Calculated properties

## AlV$_2$C (P6$_3$/mmc, No. 194), vacancy-assisted K migration, on Al's site, paired with a vacancy of Al
r²SCAN results
remark: not checked against measurements
solute-vacancy binding energy (positive if they attract): 1.15 eV

## Ge4Se3S (P-1), Ta on Ge's site, an ordered alloy, on the 2i site with 1 S + 2 Se neighbours at a mean 2.53 Å
r²SCAN+rVV10 results
distance from the Ta atom to its nearest neighbour, S (charge 0): 2.49 Å
displacement of the Ta atom from the lattice site (charge 0): 0.79 Å
distance from the Ta atom to its nearest neighbour, S (charge -1): 2.48 Å
displacement of the Ta atom from the lattice site (charge -1): 0.79 Å
distance from the Ta atom to its nearest neighbour, S (charge -2): 2.48 Å
displacement of the Ta atom from the lattice site (charge -2): 0.82 Å

## amorphous Si3N4 with 4.3 NH2 and 4.3 NH per nm², band of the Si-N stretch of NH2 bonded to Si (mixed with the motion of the slab's own bonds; the higher in wavenumber of 2 such; one mode per cell) at the reacting site after the step N-H* + HfCl4 → N-HfCl3* + HCl, 1.2 nm² cell
r²SCAN+rVV10 results
remark: such values missed their lab check in r2SCAN+rVV10; one small patch, and a learned potential made the glass; the product may have lower forms
harmonic wavenumber: 914 cm-1
harmonic wavenumber with D in place of H: 858 cm-1

## theta-Al2O3 (C2/m), Sc migration by the vacancy mechanism, path: the lowest for long-range travel along one line, on Al's site, paired with a vacancy of Al, charge -3
r²SCAN results
remark: a rival form or path lies close; not checked against measurements
migration barrier at a hydrostatic volume change of -1.5%: 2.538 eV
migration barrier at a hydrostatic volume change of +1.5%: 2.515 eV
migration barrier at +2% biaxial strain in the (001) plane: 2.465 eV
migration barrier at -1% strain under uniaxial stress along [100]: 2.464 eV
migration barrier at +1% strain under uniaxial stress along [100]: 2.602 eV

## strontium-doped Hf$_{0.5}$Zr$_{0.5}$O$_2$ in the polar Pca2_1 phase, Sr on 6.25% of cation sites with compensating V_O on 3.12% of O sites, clamped to the polar phase's (111) plane at +2% biaxial strain, in its own lowest orientation, one quasi-random Hf15Zr15Sr2O62 cell
HSE06 on r²SCAN+rVV10 geometries results
remark: not checked against measurements; the best-oriented polar phase is strongly distorted
energy relative to the polar Pca21 film: -5.6 meV per formula unit

## anatase (TiO$_2$), N at the O position paired with N at the O position, charge +4, C2 symmetry
r²SCAN results
bond length N-N (at the defect): 1.107 Å
net spin moment: 0 μB

## amorphous Ga-Zn-O with Ga:Zn = 1:5, O atom (bonded to 1 Ga and 3 Zn at 1.91 to 2.04 Å), defect-free, quenched sample 4
r²SCAN with semicore states results
remark: such values missed their lab check; a learned potential made the glass
quadrupole coupling C_Q of ¹⁷O: 1.45 MHz

## GaN, Mn at the Ga position, charge +2, 2 unpaired electrons, no free-carrier scattering, 1e20 defects/cm³
PBEsol (partly with r²SCAN force constants) + T-matrix and Boltzmann transport results
remark: the same calculation in r2SCAN missed its lab check on dopants that give free carriers; leaves out scattering by the defect's spin or reorientation; the change in the bonds probably reaches beyond the atoms calculated; from a small supercell, whose images affect the defect strongly
mean phonon-defect scattering rate from the mass change alone (1 THz): 0.0022 ns⁻¹
mean phonon-defect scattering rate from the mass change alone (1.5 THz): 0.011 ns⁻¹
mean phonon-defect scattering rate from the mass change alone (2 THz): 0.037 ns⁻¹
mean phonon-defect scattering rate from the mass change alone (3 THz): 0.22 ns⁻¹
mean phonon-defect scattering rate from the mass change alone (4 THz): 1.2 ns⁻¹
mean phonon-defect scattering rate from the mass change alone (6 THz): 7.1 ns⁻¹

## dissociation of adsorbed SiH$_3$CH$_3$ into SiH$_2$CH$_3$* and H* on Si-terminated CoSi$_2$(111) bearing 1.8 PF$_3$ per nm², 1.12 nm² cell
rev-vdW-DF2 results
remark: this method missed its lab check on clean surfaces' barriers; any barrier to entering the layer is left out
energy of the transition state relative to the gas-phase reactant: 0.14 eV

## amorphous In-Ga-O with In:Ga = 2:1, O atom (bonded to 3 In and 1 Ga at 2.00 to 2.17 Å), defect-free, quenched sample 5
r²SCAN with semicore states results
remark: such values missed their lab check; a learned potential made the glass; the sign means little, as η is near 1
quadrupole coupling C_Q of ¹⁷O: 2.15 MHz

## InP, Se at the P position paired with a missing In atom, in its lowest form at each charge
r²SCAN results
transition level above valence band (-1/-2): 0.48 eV
pressure coefficient of the transition level's height above the valence band (-1/-2): -23 meV/GPa
pressure coefficient of the transition level's depth below the conduction band (-1/-2): 108 meV/GPa

## Si–H bond oxidation in SiF$_3$-H by aqueous H$_2$SO$_5$, 3 further explicit waters, etchant at 1 mol/L, its parts already together, multistep oxidation
ωB97M-V/C-PCM//B3LYP-D4 results
remark: this method missed its lab check
Gibbs energy barrier at 25 °C (largest rise from the reactants or any minimum reached first): 117.2 kJ/mol
log10 of the Eyring rate per bond in s⁻¹ (25 °C, 1 mol/L of preassociated etchant): -7.7

## Co(iPr-amd)2 adsorbed on Co/Si-terminated CoSi(100) precovered with 10.2 H per nm², 1.56 nm² cell, iPr-amd: N,N'-diisopropylacetamidinate
rev-vdW-DF2 results
remark: close to its periodic image, so may depend on the cell's size
net Bader charge on the adsorbate: -1.15 e
work function change on adsorption: -1.66 eV
highest harmonic wavenumber of the adsorbate: 3125 cm-1

## Cl-terminated Si$_{0.5}$Ge$_{0.5}$(100)-(2×1) (one Cl per dimer atom), F atom (bonded to Si of the surface; F-surface Si 1.63 Å) of reacted F2 (split into 2 × F (on Si)), coverage 0.82 per nm²
HSE06 ΔSCF on r²SCAN+rVV10 geometries results
remark: not checked against measurements; one random arrangement of the alloy; other products may be lower
core-level F 1s binding-energy shift (relative to F bonded to F in gaseous F2): -5.27 eV

## gaseous VCl3(NEt2)⁻, triplet, anion of: trichloro(diethylamido)vanadium
ωB97X-D3(BJ) results
zero-point energy: 3.879 eV

## ZnO, Cu at the Zn position paired with a Li interstitial, charge +1, spin 1/2, about C1 symmetry, nucleus: Cu with 4 O at 1.87 to 2.29 Å and 1 Li at 2.41 Å, part of the defect and with the most spin
r²SCAN on HSE06 geometries results
remark: transition-metal guests' couplings missed their lab check; much of the isotropic part may be the PAW potential's error; the orbital term is left out, and may be large
isotropic ⁶³Cu hyperfine coupling a: -148 MHz